## bare Si(100), with buckled dimers (p(2×2)), surface Si atom (bonded to 3 Si, and to I of the adsorbate; 0.3 Å below the adsorbate-free surface's top heavy atom) beside reacted HI (split into I (on Si) and H (on Si)), coverage 0.85 per nm²
r2SCAN+rVV10 results
remark: other products may be lower
shortest bond length Si-Si: 2.36 Å
longest bond length Si-Si: 2.41 Å
bond length Si-I (to the adsorbate): 2.47 Å

## bare NiSi(010), in the setting Pnma, whose b is the shortest axis, surface Ni atom (bonded to H and 4 Si, and to Si of the adsorbate; 0.1 Å above the adsorbate-free surface's top heavy atom) beside reacted SiH2 (split into SiH (on Ni and Si) and H (on Ni)), coverage 0.89 per nm²
PBEsol ΔSCF on r2SCAN+rVV10 geometries results
remark: its lab check passed, but had no case like this; the thin slab distorts; the surface is metastable, as it has a lower form; its calibration, in a metal, may not carry over; other products may be lower
core-level Ni 2p3/2 binding energy (from the Fermi level, calibrated to one measured line): 853.44 eV

## Si3Ge (P-4m2) with Al on 0.694% of the Si sites (2.5×10²⁰ cm⁻³), ordered alloy, periodic array of neutral dopants, site beside 2 Si and 2 Ge, at the undoped r2SCAN lattice, site symmetry mm2
r²SCAN results
remark: not checked against measurements; another form is close in energy, and other methods may prefer it
change from spin-orbit coupling in the Fermi level's depth in the band (undoped host with as many holes in rigid bands): 0.035 eV

## InGaZnO4 (P2/m), Zn on Ga's site, Ga and Zn ordered in rows, charge +1, spin 1, about Cs symmetry, nucleus: In with 6 O at 2.14 to 2.24 Å, 3.28 Å from the atom with the most spin, mean of 2 alike
DD-PBE0 on HSE06 geometries results
quadrupole coupling eQVzz/h of ¹¹⁵In: 153 MHz
net spin on the atom (in its Voronoi cell): -0.002 electrons